DFT results

According to r2SCAN+rVV10, CuMg3AlTe5 (space group P1) has an E_f of -0.75 eV/atom.